{"compound": "bare W(110)", "system": "MoF6 adsorbed, 1.13 nm² cell", "method": "rev-vdW-DF2//r²SCAN+rVV10", "remark": "this method missed its lab check on desorption", "adsorption energy for molecular (undissociated) adsorption, negative if favorable [eV]": -2.59}
{"compound": "surface reaction CHCHC(C)O* + O* ⟶ CCHC(C)O* + OH* on the Mo(321) slab", "method": "optB88-vdW//rev-vdW-DF2", "remark": "not checked against measurements", "ΔE of reaction with adsorbates at infinite separation [eV]": 0.44}
{"compound": "amorphous SiO2 with 4.1 OH per nm²", "system": "reaction O-H* + MoCp2H2 → O-MoH(C5H5)2* + H2 (MoCp2H2 = bis(cyclopentadienyl)dihydridomolybdenum) at a full inhibitor layer of bis(dimethylamino)dimethylsilane (bound by SiMe2(NMe2)2 + H* → SiC4H12N* + C2H7N; 2.1 per nm²), 1.45 nm² cell, gas at 10 Pa", "method": "transition-state theory on HSE06-D3(BJ)//r²SCAN+rVV10", "remark": "not checked against measurements; a spectator ligand has slipped on or left its metal; an unconfirmed saddle; one patch of a glass that a learned potential made; the separated products may be too high; the slab has a lower form; with estimated vibrations", "log10(net TOF / s⁻¹) at 150 °C, without competing reactions": -28.9, "log10(net TOF / s⁻¹) at 250 °C, without competing reactions": -23.5, "log10(net TOF / s⁻¹) at 350 °C, without competing reactions": -19.7}
{"compound": "clean Cu(111) compared with amorphous SiO2 with an OH density of 4.1 nm⁻²", "system": "initial uptake of (cyclopentadienyl)tris(dimethylamido)hafnium after the inhibitor aniline (100 Pa; a layer with a one-molecule gap in each cell wherever it stays), precursor supplied at 10 Pa", "method": "transition-state theory on r²SCAN+rVV10 (no better than guessing on published processes)", "remark": "this method missed its lab check on sticking probabilities; first steps on ideal surfaces, not a film's selectivity; one patch of a glass that a learned potential made; the slab has a lower form; this approach missed its lab check on selectivity; uptake on Cu(111) is rough", "log10 of the ratio of the uptake rate on Cu(111) to that on SiO2 at 150 °C": -25.7, "log10 of the ratio of the uptake rate on Cu(111) to that on SiO2 at 250 °C": -22.1, "log10 of the ratio of the uptake rate on Cu(111) to that on SiO2 at 350 °C": -0.8}
{"compound": "formation of B(NH2)3 and B(OH)3 from B(NH2)2(NHB(OH)2) and H2O in aqueous solution", "system": "1 mol dm⁻³ in pure water, undissociated forms, no explicit solvent", "method": "DLPNO-CCSD(T)/CBS//B3LYP-D4 plus ωB97M-V/SMD solvation", "remark": "checked against only a few measurements", "ΔG at 25 °C [kJ mol⁻¹]": -33.6}
{"compound": "AlH3(N(CH3)3) adsorbed on Al-terminated RuAl(100)", "method": "detailed balance with unit sticking on rev-vdW-DF2", "remark": "this method missed its lab check on binding energies", "log10 of the desorption rate constant in s⁻¹ at 200 °C": -3.4, "log10 of the desorption rate constant in s⁻¹ at 300 °C": 0.4, "log10 of the desorption rate constant in s⁻¹ at 400 °C": 3.0}
{"compound": "bare MgO(100) surface", "system": "reaction Mg* + 2 HCl(g) + 2 PMe3(g) → Mg vacancy holding 2 H + MgCl2(PMe3)2(g) at a top Mg atom (originally bonded to 5 O), surface unit cell of 1.41 nm²", "method": "HSE06-D3(BJ)//r²SCAN+rVV10", "remark": "not checked against measurements", "energy change of the overall reaction per etched atom [eV]": -0.97}
{"compound": "freestanding (010)-oriented HfO2 thin film 2 cation layers thick, cut from the ferroelectric orthorhombic Pca2_1 phase", "system": "polar axis along c, 2 O per surface replaced by 2 F each, per 26 Å² cell", "method": "r²SCAN+rVV10", "remark": "not checked against measurements; the film left that phase as it relaxed, and what it became depends on the search", "mean cation–anion bond length in cation layer 1 (numbered from the surface, average of the two faces) [angstrom]": 2.081}